r2SCAN ΔSCF on r2SCAN+rVV10 geometries run on TiN(111), with a full layer of NH in the places of the next N, C atom (in C6H18N3Ti; bonded to 3 H and N; one of 2 alike) of the adsorbed product of the step N-Ti(NEtMe)3* + NH3 → N-Ti(NH2)(NEtMe)2* + HNEtMe (earlier: Ti(NEtMe)4 binds at N-H and loses NEtMe as HNEtMe), coverage 1.08 per nm² (remark: not checked against measurements; an idealized termination; the product may have lower forms; the hole is probably overscreened in this small cell) finished: core-level C 1s binding-energy shift (relative to C bonded to 3 H and N in gaseous Ti(NEtMe)4, a mean over 4 such atoms, after adding the adsorbate-free surface's work function) = -2.38 eV, final-state (screening) part of the C 1s shift (relative to C bonded to 3 H and N in gaseous Ti(NEtMe)4, a mean over 4 such atoms, after adding the adsorbate-free surface's work function) = -1.51 eV
r2SCAN ΔSCF on r2SCAN+rVV10 geometries run on Ru(0001) slab with an ordered (2×2) overlayer of O adatoms in threefold hcp positions (¼ monolayer), C atom (bonded to 3 H and C) of intact adsorbed HNEtMe, at a coverage of 0.99/nm² (remark: not checked against measurements; the hole is probably overscreened in this small cell) finished: core-level C 1s binding-energy shift (relative to C bonded to 3 H and C in gaseous HNEtMe, after adding the adsorbate-free surface's work function) = -0.14 eV, final-state (screening) part of the C 1s shift (relative to C bonded to 3 H and C in gaseous HNEtMe, after adding the adsorbate-free surface's work function) = -1.59 eV
r2SCAN ΔSCF on r2SCAN+rVV10 geometries run on amorphous Al2O3 with 7.2 OH groups/nm², C atom (bonded to N and 3 C; C-N 1.44 Å, C-C 1.53 to 1.54 Å) of intact adsorbed Mo(NtBu)2(NMe2)2, at a coverage of 0.45/nm² (remark: not checked against measurements; one small patch, and a learned potential made the glass; the surface is metastable, as it has a lower form; at best metastable, as a reacted form is lower; a bond of the surface opens) finished: core-level C 1s binding-energy shift (relative to C bonded to N and 3 C in gaseous Mo(NtBu)2(NMe2)2) = 0.76 eV, initial-state part of the C 1s shift (relative to C bonded to N and 3 C in gaseous Mo(NtBu)2(NMe2)2) = 1.26 eV, final-state (screening) part of the C 1s shift (relative to C bonded to N and 3 C in gaseous Mo(NtBu)2(NMe2)2) = -0.50 eV
r2SCAN ΔSCF run on h-BN, C(B)–Mg(B), at the measured lattice, charge 0, atom: C with 3 N at 1.30 to 1.41 Å, part of the defect (remark: such values missed their lab check) finished: C 1s BE shift referenced to the carbon-on-nitrogen defect with charge -1 = 8.60 eV, initial-state contribution to the C 1s core-level shift relative to substitutional C on the N site in charge state -1 = 8.45 eV, final-state component of the C 1s CLS (vs. C_N with q = -1) = 0.15 eV
RPBE ΔSCF on r2SCAN+rVV10 geometries run on Mo(110) with one threefold-site O atom per two top-layer Mo atoms (2×1 periodicity), C atom (bonded to 3 H and N; one of 8 alike) of intact adsorbed Zr(NMe2)4, at a coverage of 0.89/nm² (remark: not checked against measurements; partly dissociated, with a bond stretched by over 18%) finished: core-level C 1s binding-energy shift (relative to C bonded to 3 H and N in gaseous Zr(NMe2)4, a mean over 8 such atoms, after adding the adsorbate-free surface's work function) = -0.65 eV
HSE06 ΔSCF run on SiO2 on the polar faces of 4H-SiC, added C atom (bonded to 1 C at 1.37 Å and 2 Si at 1.77 to 1.79 Å; 6.8 Å into the 4H-SiC from the interface at the Si face (0001) of 4H-SiC) at interstitial C (charge 0; spin moment 2 μB; 6.8 Å into the 4H-SiC from the interface at the Si face (0001) of 4H-SiC) in a stack (remark: atoms' shifts narrowly missed their lab check; one small model of the interface; the mean of any spin-split line) finished: C 1s XPS peak shift toward higher binding energy relative to the mean line inside defect-free 4H-SiC = -0.38 eV
HSE06 ΔSCF on r2SCAN+rVV10 geometries run on bare InP(110), C atom (in C2H6In; bonded to 3 H and In; C-In 2.17 Å) of the adsorbed product of the step InMe3 → InMe2* + Me*, coverage 0.68 per nm² (remark: not checked against measurements; the product may have lower forms) finished: shift in carbon 1s binding energy from that of carbon bonded to 3 H and In in trimethylindium vapour = -0.59 eV
HSE06 ΔSCF on r2SCAN+rVV10 geometries run on hydroxylated bixbyite In2O3(111), with 3.4 bridging OH per nm², C atom (in C4H10Ga; bonded to 2 H, C and Ga; C-C 1.53 Å, C-Ga 1.97 Å) of the adsorbed product of the step O-H* + GaEt3 → O-GaEt2* + C2H6, coverage 0.56 per nm² (remark: not checked against measurements; the product may have lower forms) finished: core-level C 1s binding-energy shift relative to C bonded to 2 H, C and Ga in gaseous GaEt3 = -1.74 eV
r2SCAN ΔSCF on r2SCAN+rVV10 geometries run on bare Al(111), C atom (bonded to H, 2 C and Zr; one of 5 alike) of intact adsorbed ZrCp(NMe2)3, coverage 0.91 per nm² (remark: not checked against measurements; partly dissociated, with a bond stretched by over 18%) finished: core-level C 1s binding-energy shift (relative to C bonded to H, 2 C and Zr in gaseous ZrCp(NMe2)3, after adding the adsorbate-free surface's work function) = -0.68 eV, initial-state part of the C 1s shift (relative to C bonded to H, 2 C and Zr in gaseous ZrCp(NMe2)3, after adding the adsorbate-free surface's work function) = 1.24 eV, final-state (screening) part of the C 1s shift (relative to C bonded to H, 2 C and Zr in gaseous ZrCp(NMe2)3, after adding the adsorbate-free surface's work function) = -1.92 eV
HSE06 ΔSCF on r2SCAN+rVV10 geometries run on bare monoclinic-phase ZrO2 (-111) substrate, C atom (bonded to 2 H, C and S) of intact adsorbed BuSH, at a coverage of 0.75/nm² (remark: not checked against measurements; at best metastable, as a reacted form is lower) finished: core-level C 1s binding-energy shift (relative to C bonded to 2 H, C and S in gaseous BuSH) = -0.54 eV
HSE06 ΔSCF on r2SCAN geometries run on 4H-SiC [P63mc, hexagonal], O(C)–Sc(Si), 4H polytype, charge +1, on the C site with 4 Si at 1.88 to 1.90 Å and the Si site with 4 C at 1.88 to 1.89 Å, atom: C with 3 Si at 1.83 Å and 1 Sc at 2.09 Å, 2.1 Å from the defect (remark: such values missed their lab check) finished: C 1s binding energy shift with respect to the corresponding site in the pristine bulk = -0.62 eV, C 1s core-level shift with respect to the site-averaged pristine bulk value = -0.65 eV
RPBE ΔSCF on r2SCAN+rVV10 geometries run on clean Si-Co-Si trilayer-terminated CoSi2(111), C atom (bonded to 3 H and C; one of 3 alike) of intact adsorbed tBuOH, at a coverage of 0.91/nm² (remark: not checked against measurements; the hole is probably overscreened in this small cell) finished: core-level C 1s binding-energy shift (relative to C bonded to 3 H and C in gaseous tBuOH, after adding the adsorbate-free surface's work function) = -0.20 eV
HSE06 ΔSCF on r2SCAN+rVV10 geometries run on (101) surface of α-cristobalite SiO2 with a single-silanol density of 4.9 nm⁻², C atom (in C6H13O3V; bonded to H, O and 2 C) of the adsorbed product of the step O-VO(OiPr)2* + H → O-VO(OiPr)(OCMe2)* + H2 (earlier: VO(OiPr)3 binds at O-H and loses OiPr as iPrOH), at a coverage of 0.61/nm² (remark: not checked against measurements; the product may have lower forms) finished: core-level C 1s binding-energy shift (relative to C bonded to H, O and 2 C in gaseous VO(OiPr)3) = -0.48 eV
PBEsol ΔSCF on r2SCAN+rVV10 geometries run on bare (111)-oriented palladium surface, C atom (in C5MoO5; bonded to O, and to 3 Pd of the surface) of reacted Mo(CO)6 (split into C5MoO5 (on Pd) and CO (on Pd)), at a coverage of 0.95/nm² (remark: not checked against measurements; other products may be lower) finished: C 1s core-level shift (work function of the adsorbate-free surface added) with respect to C bound to O and Mo in gaseous molybdenum hexacarbonyl = -2.26 eV
r2SCAN ΔSCF on r2SCAN+rVV10 geometries run on bare MgO(100), C atom (bonded to 3 H and N; one of 6 alike) of intact adsorbed ZrCp(NMe2)3, coverage 0.71 per nm² (remark: not checked against measurements; a bond of the surface opens) finished: carbon 1s binding energy minus that of carbon bonded to 3 hydrogen atoms and one nitrogen atom in gaseous ZrCp(NMe2)3 = -0.80 eV, initial-state part of the C 1s shift (relative to C bonded to 3 H and N in gaseous ZrCp(NMe2)3) = 0.26 eV
r2SCAN ΔSCF on r2SCAN+rVV10 geometries run on hydroxylated monoclinic HfO2(-111), with 2.3 terminal OH, 2.3 bridging OH and 2.3 H2O per nm², C atom (bonded to O and Mo; one of 6 alike) of intact adsorbed Mo(CO)6, coverage 0.76 per nm² (remark: not checked against measurements; less sure, as electrons probably drifted into a level that the hole pulls down) finished: C 1s XPS chemical shift vs. C bonded to O and Mo in gaseous molybdenum hexacarbonyl = -0.46 eV, final-state (screening) part of the C 1s shift (relative to C bonded to O and Mo in gaseous hexacarbonylmolybdenum) = -0.84 eV
PBEsol ΔSCF on r2SCAN+rVV10 geometries run on p(2×2) asymmetric-dimer reconstruction of clean Si(100), C atom (bonded to 3 H and Si; one of 6 alike) of intact adsorbed SiMe3(NHSiMe3), at a coverage of 0.85/nm² (remark: not checked against measurements; at best metastable, as a reacted form is lower) finished: core-level C 1s binding-energy shift (relative to C bonded to 3 H and Si in gaseous SiMe3(NHSiMe3)) = -0.32 eV
PBEsol ΔSCF on r2SCAN+rVV10 geometries run on bare (111)-oriented platinum surface, C atom (in C6H18HfN3; bonded to 3 H and N; one of 6 alike) of the adsorbed product of the step Hf(NMe2)4 → Hf(NMe2)3* + NMe2*, at a coverage of 0.94/nm² (remark: not checked against measurements; the program warned about the relaxation's electronic state; the product may have lower forms; the hole is probably overscreened in this small cell; a charge-transfer final state, so the main line may lie higher) finished: core-level C 1s binding-energy shift (relative to C bonded to 3 H and N in gaseous Hf(NMe2)4, a mean over 8 such atoms, after adding the adsorbate-free surface's work function) = 0.56 eV
PBEsol ΔSCF on r2SCAN+rVV10 geometries run on bare RuAl(110), C atom (bonded to 3 C and Ru; C-C 1.41 to 1.49 Å, C-Ru 2.28 Å) of intact adsorbed (2,4-dimethylpentadienyl)(ethylcyclopentadienyl)ruthenium, coverage 1.00 per nm² (remark: not checked against measurements; partly dissociated, with a bond stretched by over 18%) finished: core-level C 1s binding-energy shift (relative to C bonded to 3 C and Ru in gaseous Ru(EtCp)(dmpd), 1.42, 1.43, 1.50 and 2.23 Å from its heavy neighbours, after adding the adsorbate-free surface's work function) = -0.63 eV
RPBE ΔSCF on r2SCAN+rVV10 geometries run on bare (110)-oriented tantalum surface, C atom (in C2H5; bonded to 3 H and C, and to Ta of the surface) of reacted GaEt3 (split into C2H5Ga (on Ta), C2H5 (on Ta), C2H4 (on Ta) and H (on Ta)), at a coverage of 0.81/nm² (remark: not checked against measurements; other products may be lower) finished: ΔBE (C 1s, adsorbate-free surface WF added) vs. C bonded to 3 H and C in TEGa gas = -0.40 eV
r2SCAN ΔSCF on r2SCAN+rVV10 geometries run on Ir(111), with a quarter layer of O in fcc hollows (2×2), C atom (in C6H19N3Si; bonded to 3 H and N; one of 6 alike) of reacted SiH(NMe2)3 (rearranged), coverage 0.98 per nm² (remark: not checked against measurements; other products may be lower) finished: C 1s CLS (ref.: C bonded to 3 H and N in SiH(NMe2)3 gas, WF of adsorbate-free surface added) = 0.19 eV
HSE06 ΔSCF on r2SCAN+rVV10 geometries run on ZnO(10-10) (wurtzite, clean surface), C atom (in C4H10AlO; bonded to H, O and 2 C) of the adsorbed product of the step AlMe2(OiPr) → AlMe(OiPr)* + Me*, at a coverage of 0.75/nm² (remark: not checked against measurements; the product may have lower forms) finished: C 1s BE shift from gas-phase DMAI (reference atom: C bonded to H, O and 2 C) = -0.28 eV
r2SCAN ΔSCF on r2SCAN+rVV10 geometries run on bare rutile SnO2(110), C atom (in C2H6N; bonded to 3 H and N; one of 2 alike) of reacted HfCp(NMe2)3 (split into C9H17HfN2 (on O) and C2H6N (on Sn)), coverage 0.78 per nm² (remark: not checked against measurements; other products may be lower) finished: carbon 1s binding energy relative to that of C bonded to 3 H and one N in cyclopentadienyl tris(dimethylamino)hafnium vapour = 0.23 eV, initial-state term of the carbon 1s core-level shift (CLS), taking carbon bonded to 3 H and N in an isolated (C₅H₅)Hf[N(CH₃)₂]₃ molecule as zero = 1.41 eV, final-state component of the C 1s CLS vs C bonded to 3 H and N in HfCp(NMe2)3(g) = -1.18 eV
CCSD(T) with a fixed core hole on r2SCAN+rVV10 geometries run on gaseous trimethylphosphine (PMe3), C atom (bonded to 3 H and P; one of 3 alike), molecule in vacuo finished: carbon 1s core-electron binding energy shift (ΔCEBE) from C bonded to 4 H in gaseous CH4 = -0.56 eV